DFT results

When Sr2RuS4 (I4/mmm) (at 2 GPa) is calculated with revTPSS, the calculated bandgap energy is 0.00 eV.